Calculated properties

## Sr2HfNbO6 (P21/c)
RPBE results
density of states within about 0.4 eV of the Fermi level: 0.250 states/eV per atom

## In2Ga2PAs3 (R3m), neutral v(Ga) defect (next to 3 As and 1 P), 32-atom simulation cell
DFT-PBEsol results
calculated gap between filled and empty levels: 0.000 eV

## MgV2O6 (C2/m), (110) surface, 9.8 Å film
LAK results
calculated smallest direct gap: 2.891 eV

## La2PdPt3Ga3Al3 (P3m1)
PET-MAD-S 1.6 (machine-learned potential) results
formation energy: -0.97 eV/atom

## CdZn2O3 (R3), N substituting for O (site 2 of 4), 4.17% N
DFT-PBEsol results
remark: doubtful: the moment doesn't fit the electron count, so bands are partly filled on this k-mesh
calculated widest gap near the Fermi level: 0.241 eV

## Ga4AlAsP2Sb2 (Cm)
PET-OMAD-S+D3(BJ) (machine-learned potential) results
bulk modulus: 68 GPa

## ScAsSe2Te (R3m), nanosheet, 1 monolayer
PBE+D3(BJ) results
mean distance to the nearest neighbour: 2.719 Å
height between the outermost atoms: 6.438 Å
lattice constant a: 3.888 Å

## GeSb2Se2Te2, neutral Se vacancy (next to 3 Sb) in a sheet, 28-atom cell
DFT (LDA) results
remark: doubtful
electron affinity: 5.81 eV

## In2AlN3 (010) surface (Imm2), 5.1 Å thick film
revTPSS results
electron affinity: 4.31 eV

## W2MoSi6 (001) surface (C222), 13.3 Å thick film
vdW-DF results
remark: doubtful: it includes the strain energy of another functional's geometry
surface energy: 1.85 J/m2

## TiC (P63/mmc)
DFT-PBE results
calculated band gap: 0.00 eV

## YScInN3 (I4mm)
DFT-PBEsol results
elastic constant C13: 121.1 GPa
elastic constant C33: 276.2 GPa
elastic constant C44: 116.7 GPa
Poisson's ratio (Hill average): 0.242
longitudinal speed of sound in a polycrystal: 7.193 km/s
transverse speed of sound in a polycrystal: 4.196 km/s